Computed values

We ran r2SCAN+rVV10 on a (101)-oriented MgBeSe2 surface in I-42d, #122 and found that its surface energy is 0.8 J/m².
When ZrZnTl in P63/mmc, #194 is calculated with r²SCAN, the calculated band gap is 0.0 eV.
We ran the study of doping limits (r2SCAN, against HSE06's band edges) on LiSrAs in Pnma and found that its p-type doping limit above the valence-band top is -0.76 eV and its n-type doping limit below the conduction-band bottom is -0.08 eV.
We ran r²SCAN on CsNaSi6As6 in P21/m and found that its calculated least direct gap is 1.61 eV.